DFT results

Calculations on the Y-Co-Ni compound Y$_{2}$CoNi$_{2}$ (space group Immm) with r²SCAN + spin-orbit coupling yield an orbital moments (spins along a, Y) of -0.003 μB, an orbital moments (spins along a, Co) of 0.081 μB, an orbital moments (spins along a, Ni) of 0.022 μB, an orbital moments (spins along c, Y) of -0.002 μB, an orbital moments (spins along c, Co) of 0.074 μB and an orbital moments (spins along c, Ni) of 0.031 μB.